According to RPBE, Al diffusion along the Σ17 (410)[001] symmetric tilt grain boundary in fcc Cu (remark: the same calculation in r2SCAN missed its lab check; may depend on the cell's width) has a [1$\bar{4}$0] diffusion activation energy, migration plus any defect formation of 1.10 eV, an activation energy in the easiest direction minus the bulk value of -1.09 eV and a lowest grain-boundary diffusion activation energy relative to bulk, including the segregation energy of -1.16 eV.